Simulation summary

HSE06 run on CaPtCu2 (R3m), on the lattice of CaNiCu2 finished: lowest optical-branch frequency at the BZ center (negative for an imaginary mode) = 78.98 1/cm
r²SCAN run on CsI2 (C2/m), -2% biaxial strain in the (100) plane finished: lowest optical-branch frequency at the BZ center (negative for an imaginary mode) = 15.06 1/cm, direction-averaged optical dielectric constant = 4.188, n_avg (long-wavelength limit, mean over directions) = 2.046